DFT results

| Formula | experiment | Functional | C44 [GPa] |
|---|---|---|---|
| Cu | C44 = 75.4 GPa (fcc) | PBEsol | 91.33 |